Computed values

## SiGe (space group C2/c), (010) surface, 11.8 Å film, hydrogen-capped
DFT (PBEsol) results
slab thickness between the outermost non-H nuclei: 9.793 Å
d_min (non-H atoms only): 2.346 Å

## cubic PdZnMg2 (space group Fm-3m), (110) surface plane, 11.4-Å-thick slab
rev-vdW-DF2 results
remark: doubtful: it includes the strain energy of another functional's geometry
surface formation energy: 1.01 J/m^2

## tetragonal Hg2Cu10Sb4S13 (space group I-42m), substitutional Zn impurity at the Cu site (Zn_Cu) (site 1 of 3), 1/10 substitution
PET-OMAD-S (machine-learned potential) results
substitutional energy: -0.61 eV

## tetragonal Ga3P2As (space group I-4m2), (100) surface plane, 5.8-Å-thick slab
DFT (PBEsol) results
electron affinity (EA): 5.02 eV

## monoclinic GeCSi6 (space group Cm)
DFT (PBE) results
density of states N(E) averaged over approximately EF ± 0.2 eV: 0.032 states/eV per atom

## trigonal In4Te2SeS (space group P3m1), substitutional P impurity at the Te site (P_Te) (site 1 of 2), (0001) biaxial strain ε∥ = -1% (ordered-cell indexing), 1 of 8 sublattice sites
PBE+D3(BJ) results
remark: doubtful
M_tot per cell: 0.188 μ_B
largest local spin magnetic moment μ_spin: 0.028 μ_B

## Cd (space group Fm-3m), (001) surface, 11.3 Å film
revPBE+D3(BJ) results
electron work function: 3.97 eV
experiment: Cd (P63/mmc): work function = 4 eV (photoelectric)

## rhombohedral SnGeSeTe (space group R3m)
PET-MAD-S 1.6 (machine-learned potential) results
remark: doubtful: it relaxed to a cell whose proportions differ from the given one's by over 8%
lowest zone-center optical phonon frequency (negative if imaginary): 52.05 cm⁻¹

## GaInSe2, substitutional Zn impurity at the In site (Zn_In) in a sheet, 1/9 substitution
DFT-LDA results
remark: doubtful: a missing or small moment may come from starting with too little spin, or none
M_tot per cell: 0.000 μ_B
largest local spin magnetic moment μ_spin: 0.000 μ_B

## Sn6Ge5Si (space group P1), neutral H interstitial, 24-atom cell, from the pure elements
r2SCAN meta-GGA results
formation energy: 1.25 eV

## wurtzite CdTe, (10-10) surface plane, 16.2-Å-thick slab
DFT (PBE) results
average nearest-neighbor distance: 2.832 Å
slab thickness between the outermost nuclei: 14.03 Å
shortest interatomic contact: 2.747 Å

## tetragonal Cu2Pt2Te3S (space group I4/mmm)
SevenNet-l3i5 (machine-learned potential) results
heat of formation: 0.02 eV per atom